Crystal & Case & Method & Remark & Result \\
\hline
a-InGaO (In:Ga = 1:5) & O atom (neighbours Ga at 1.83 Å (which has 5 O), Ga at 1.83 Å (5 O), Ga at 2.04 Å (5 O)), pristine, quenched model 3, 1 eV broadening, energies calibrated against the measured ZnO peak & r²SCAN with half a core hole & not checked against measurements; a learned potential made the glass & σ_peak (O K-edge absorption, 1st of 3 peaks) 1.30 Mb; peak absorption cross section at the oxygen K edge (2nd peak out of 3) 0.93 Mb; σ_peak (O K-edge XAS, peak 3 of 3) 0.60 Mb \\
a-InGaZnO (In:Ga:Zn = 1:1:2) & O atom (neighbours Ga at 1.82 Å (which has 4 O), Zn at 1.93 Å (4 O), In at 2.04 Å (5 O)), pristine, quenched model 5, 1 eV broadening, energies calibrated against the measured ZnO peak & r²SCAN with half a core hole & not checked against measurements; a learned potential made the glass & σ_peak (O K-edge absorption, 1st of 3 peaks) 0.80 Mb; peak absorption cross section at the oxygen K edge (2nd peak out of 3) 0.94 Mb; σ_peak (O K-edge XAS, peak 3 of 3) 0.99 Mb \\
amorphous In-Zn oxide (In:Zn = 1:2) & O atom (neighbours Zn at 1.93 Å (which has 4 O), Zn at 1.98 Å (4 O), In at 2.02 Å (5 O), Zn at 2.18 Å (5 O)), defect-free, quenched sample 5, 1 eV broadening, energy scale calibrated to ZnO's measured peak & r²SCAN with a full core hole & not checked against measurements; a learned potential made the glass & σ_peak (O K-edge absorption, 1st of 2 peaks) 0.93 Mb; peak absorption cross section at the oxygen K edge (2nd peak out of 2) 0.80 Mb \\
amorphous In-Ga oxide (In:Ga = 1:1) & O atom (neighbours Ga at 1.87 Å (which has 5 O), In at 2.13 Å (6 O), In at 2.20 Å (6 O), In at 2.31 Å (6 O)), defect-free, quenched sample 7, 1 eV broadening, energy scale calibrated to ZnO's measured peak & r²SCAN with half a core hole & not checked against measurements; a learned potential made the glass & σ_peak (O K-edge absorption, 1st of 3 peaks) 1.35 Mb; peak absorption cross section at the oxygen K edge (2nd peak out of 3) 0.73 Mb; σ_peak (O K-edge XAS, peak 3 of 3) 0.77 Mb \\
amorphous In-Ga-Zn oxide (In:Ga:Zn = 2:1:1) & O atom (neighbours Ga at 1.86 Å (which has 4 O), In at 2.25 Å (4 O), Zn at 2.25 Å (4 O), In at 2.29 Å (6 O); 2.45 Å from the defect) at an O vacancy (charge 0; the missing O was bonded to 1 In, 1 Ga and 1 Zn; nearest metals Ga at 1.5 Å, In at 1.7 Å, Zn at 2.0 Å, Ga at 3.1 Å and Zn at 3.5 Å), 1 eV broadening, energy scale calibrated to ZnO's measured peak & r²SCAN with a full core hole & not checked against measurements; a learned potential made the glass & σ_peak (O K-edge absorption, 1st of 2 peaks) 1.20 Mb; peak absorption cross section at the oxygen K edge (2nd peak out of 2) 0.96 Mb \\
a-InZnO (In:Zn = 2:1) & O atom (of a hydroxyl; neighbours Zn at 2.13 Å (which has 5 O), In at 2.17 Å (6 O), In at 2.27 Å (6 O); H at 0.978 Å; 0.98 Å from the defect) at interstitial H (charge +1; as a hydroxyl; nearest metals Zn at 2.4 Å, In at 2.5 Å, Zn at 2.5 Å, In at 2.9 Å and Zn at 3.1 Å), 1 eV line broadening, absolute energy scale set by the measured peak of ZnO & r²SCAN with half a core hole & not checked against measurements; a learned potential made the glass & σ_peak (O K-edge absorption, 1st of 2 peaks) 0.89 Mb; peak absorption cross section at the oxygen K edge (2nd peak out of 2) 1.29 Mb \\
a-InGaZnO (In:Ga:Zn = 2:1:3) & O atom (neighbours Ga at 1.89 Å (which has 4 O), Zn at 1.96 Å (4 O), Zn at 2.07 Å (4 O), In at 2.38 Å (3 O); 3.18 Å from the defect) at an O vacancy (charge 0; the missing O was bonded to 2 In and 2 Zn; nearest metals In at 1.6 Å, Zn at 1.8 Å, In at 2.3 Å, Zn at 2.5 Å and Zn at 3.4 Å), 1 eV line broadening, absolute energy scale set by the measured peak of ZnO & r²SCAN with half a core hole & not checked against measurements; a learned potential made the glass & σ_peak (O K-edge absorption, 1st of 3 peaks) 1.42 Mb; peak absorption cross section at the oxygen K edge (2nd peak out of 3) 0.79 Mb; σ_peak (O K-edge XAS, peak 3 of 3) 0.49 Mb \\
a-GaZnO (Ga:Zn = 2:1) & O atom (neighbours Ga at 1.84 Å (which has 5 O), Zn at 1.90 Å (4 O), Zn at 1.93 Å (3 O)), pristine, quenched model 8, 1 eV broadening, energies calibrated against the measured ZnO peak & r²SCAN with a full core hole & not checked against measurements; a learned potential made the glass & O K-edge peak absorption cross section (single peak) 1.26 Mb \\
amorphous InGaZnO₄ generated with a cooling rate of 270 K/ps & O atom (neighbours Zn at 2.05 Å (which has 4 O), In at 2.13 Å (5 O), In at 2.14 Å (5 O), In at 2.24 Å (5 O)), pristine, quenched model 8, 1 eV broadening, energies calibrated against the measured ZnO peak & r²SCAN with half a core hole & not checked against measurements; a learned potential made the glass & σ_peak (O K-edge absorption, 1st of 3 peaks) 1.27 Mb; peak absorption cross section at the oxygen K edge (2nd peak out of 3) 0.89 Mb; σ_peak (O K-edge XAS, peak 3 of 3) 0.62 Mb \\
a-InGaZnO (In:Ga:Zn = 1:4:1) & O atom (neighbours Ga at 1.82 Å (which has 4 O), Zn at 2.00 Å (4 O), In at 2.18 Å (6 O)), pristine, quenched model 5, 1 eV broadening, energies calibrated against the measured ZnO peak & r²SCAN with half a core hole & not checked against measurements; a learned potential made the glass & σ_peak (O K-edge absorption, 1st of 3 peaks) 1.00 Mb; peak absorption cross section at the oxygen K edge (2nd peak out of 3) 1.24 Mb; σ_peak (O K-edge XAS, peak 3 of 3) 0.55 Mb \\
a-InGaZnO (In:Ga:Zn = 5:1:6) & O atom (neighbours Ga at 1.82 Å (which has 4 O), Zn at 1.97 Å (4 O), Zn at 2.02 Å (5 O), Zn at 2.03 Å (5 O)), quench 7, defect-free, rearranged to lower energy, 1 eV broadening, energies calibrated to expt. ZnO peak & r²SCAN with a full core hole & not checked against measurements; a learned potential made the glass & O K-edge peak absorption cross section (single peak) 1.40 Mb \\
a-InGaZnO (In:Ga:Zn = 3:2:1) & O atom (neighbours Ga at 1.85 Å (which has 4 O), In at 2.15 Å (5 O), In at 2.28 Å (6 O)), pristine, quenched model 6, 1 eV broadening, energies calibrated against the measured ZnO peak & LAK with a full core hole on r²SCAN geometries & not checked against measurements; a learned potential made the glass & σ_peak (O K-edge absorption, 1st of 2 peaks) 1.14 Mb; peak absorption cross section at the oxygen K edge (2nd peak out of 2) 0.88 Mb \\
a-InGaO (In:Ga = 1:2) & O atom (neighbours Ga at 1.81 Å (which has 5 O), Ga at 1.87 Å (5 O), In at 2.05 Å (7 O)), pristine, quenched model 1, 1 eV broadening, energies calibrated against the measured ZnO peak & r²SCAN with half a core hole & not checked against measurements; a learned potential made the glass & σ_peak (O K-edge absorption, 1st of 3 peaks) 1.05 Mb; peak absorption cross section at the oxygen K edge (2nd peak out of 3) 0.98 Mb; σ_peak (O K-edge XAS, peak 3 of 3) 0.85 Mb \\
amorphous In-Zn oxide (In:Zn = 1:5) & O atom (neighbours Zn at 1.96 Å (which has 5 O), Zn at 2.00 Å (4 O), In at 2.10 Å (5 O), In at 2.35 Å (6 O)), defect-free, quenched sample 6, 1 eV broadening, energy scale calibrated to ZnO's measured peak & r²SCAN with half a core hole & not checked against measurements; a learned potential made the glass & σ_peak (O K-edge absorption, 1st of 3 peaks) 0.94 Mb; peak absorption cross section at the oxygen K edge (2nd peak out of 3) 0.76 Mb; σ_peak (O K-edge XAS, peak 3 of 3) 0.79 Mb \\
a-GaZnO (Ga:Zn = 1:2) & O atom (neighbours Ga at 1.81 Å (which has 4 O), Zn at 1.93 Å (4 O), Zn at 2.02 Å (5 O), Zn at 2.10 Å (5 O)), pristine, quenched model 3, 1 eV broadening, energies calibrated against the measured ZnO peak & LAK with a full core hole on r²SCAN geometries & not checked against measurements; a learned potential made the glass & σ_peak (O K-edge absorption, 1st of 4 peaks) 0.89 Mb; peak absorption cross section at the oxygen K edge (2nd peak out of 4) 0.87 Mb; σ_peak (O K-edge XAS, peak 3 of 4) 0.66 Mb; maximum cross-section of the 4th of 4 peaks in the O K-edge absorption spectrum 0.71 Mb \\
a-InGaZnO (In:Ga:Zn = 1:1:4) & O atom (neighbours Ga at 1.81 Å (which has 4 O), Zn at 1.95 Å (4 O), Zn at 1.95 Å (4 O)), pristine, quenched model 5, 1 eV broadening, energies calibrated against the measured ZnO peak & r²SCAN with half a core hole & not checked against measurements; a learned potential made the glass & σ_peak (O K-edge absorption, 1st of 2 peaks) 1.32 Mb; peak absorption cross section at the oxygen K edge (2nd peak out of 2) 0.64 Mb \\
amorphous In₂O₃ & O atom (neighbours In at 2.06 Å (which has 5 O), In at 2.12 Å (6 O), In at 2.35 Å (6 O)), pristine, quenched model 5, 1 eV broadening, energies calibrated against the measured ZnO peak & LAK with a full core hole on r²SCAN geometries & not checked against measurements; a learned potential made the glass & σ_peak (O K-edge absorption, 1st of 3 peaks) 0.77 Mb; peak absorption cross section at the oxygen K edge (2nd peak out of 3) 0.59 Mb; σ_peak (O K-edge XAS, peak 3 of 3) 0.75 Mb \\
a-GaZnO (Ga:Zn = 1:1) & O atom (of a hydroxyl; neighbours Ga at 1.88 Å (which has 4 O), Zn at 1.94 Å (4 O); H at 0.981 Å; 0.98 Å from the defect) at interstitial H (charge +1; as a hydroxyl; nearest metals Zn at 2.3 Å, Zn at 2.3 Å, Ga at 2.4 Å, Zn at 2.5 Å and Ga at 3.0 Å), 1 eV line broadening, absolute energy scale set by the measured peak of ZnO & r²SCAN with a full core hole & not checked against measurements; a learned potential made the glass & σ_peak (O K-edge absorption, 1st of 2 peaks) 1.48 Mb; peak absorption cross section at the oxygen K edge (2nd peak out of 2) 0.39 Mb \\
a-GaZnO (Ga:Zn = 5:1) & O atom (neighbours Ga at 1.89 Å (which has 4 O), Ga at 1.90 Å (4 O), Ga at 2.02 Å (5 O), Ga at 2.05 Å (5 O); 3.69 Å from the defect) at an O vacancy (charge +2; the missing O was bonded to 3 Ga; nearest metals Ga at 1.8 Å, Ga at 1.9 Å, Ga at 2.6 Å, Ga at 3.2 Å and Ga at 3.3 Å), 1 eV line broadening, absolute energy scale set by the measured peak of ZnO & r²SCAN with half a core hole & not checked against measurements; a learned potential made the glass; includes a lasting rearrangement of the glass & O K-edge peak absorption cross section (single peak) 1.61 Mb \\
amorphous In-Ga-Zn oxide (In:Ga:Zn = 5:1:3) & O atom (neighbours Zn at 1.92 Å (which has 4 O), In at 2.06 Å (5 O), In at 2.18 Å (5 O), In at 2.59 Å (4 O); 3.6 Å from the defect) at an O vacancy (charge 0; the missing O was bonded to 2 In, 1 Ga and 1 Zn; nearest metals In at 1.7 Å, In at 1.9 Å, Zn at 2.6 Å, Ga at 3.2 Å and Ga at 3.3 Å), 1 eV broadening, energy scale calibrated to ZnO's measured peak & r²SCAN with a full core hole & not checked against measurements; a learned potential made the glass & σ_peak (O K-edge absorption, 1st of 4 peaks) 0.84 Mb; peak absorption cross section at the oxygen K edge (2nd peak out of 4) 0.65 Mb; σ_peak (O K-edge XAS, peak 3 of 4) 0.69 Mb; maximum cross-section of the 4th of 4 peaks in the O K-edge absorption spectrum 0.37 Mb \\
a-InZnO (In:Zn = 1:3) & O atom (neighbours Zn at 1.98 Å (which has 4 O), Zn at 2.04 Å (4 O), In at 2.20 Å (6 O), In at 2.24 Å (5 O)), pristine, quenched model 6, 1 eV broadening, energies calibrated against the measured ZnO peak & r²SCAN with a full core hole & not checked against measurements; a learned potential made the glass & σ_peak (O K-edge absorption, 1st of 2 peaks) 1.07 Mb; peak absorption cross section at the oxygen K edge (2nd peak out of 2) 0.45 Mb \\
amorphous In-Ga-Zn oxide (In:Ga:Zn = 4:1:1) & O atom (neighbours In at 2.00 Å (which has 5 O), In at 2.12 Å (5 O), In at 2.15 Å (6 O)), defect-free, quenched sample 6, 1 eV broadening, energy scale calibrated to ZnO's measured peak & r²SCAN with a full core hole & not checked against measurements; a learned potential made the glass & σ_peak (O K-edge absorption, 1st of 4 peaks) 0.79 Mb; peak absorption cross section at the oxygen K edge (2nd peak out of 4) 0.63 Mb; σ_peak (O K-edge XAS, peak 3 of 4) 0.87 Mb; maximum cross-section of the 4th of 4 peaks in the O K-edge absorption spectrum 0.51 Mb \\
a-InGaZnO (In:Ga:Zn = 3:1:1) & O atom (neighbours In at 2.05 Å (which has 6 O), In at 2.12 Å (6 O), In at 2.15 Å (6 O), In at 2.53 Å (6 O)), pristine, quenched model 7, 1 eV broadening, energies calibrated against the measured ZnO peak & LAK with a full core hole on r²SCAN geometries & not checked against measurements; a learned potential made the glass & σ_peak (O K-edge absorption, 1st of 2 peaks) 1.10 Mb; peak absorption cross section at the oxygen K edge (2nd peak out of 2) 0.79 Mb \\
a-InZnO (In:Zn = 5:1) & O atom (neighbours In at 2.09 Å (which has 5 O), In at 2.11 Å (6 O), In at 2.15 Å (6 O)), pristine, quenched model 4, 1 eV broadening, energies calibrated against the measured ZnO peak & r²SCAN with a full core hole & not checked against measurements; a learned potential made the glass & σ_peak (O K-edge absorption, 1st of 3 peaks) 0.88 Mb; peak absorption cross section at the oxygen K edge (2nd peak out of 3) 0.77 Mb; σ_peak (O K-edge XAS, peak 3 of 3) 0.83 Mb \\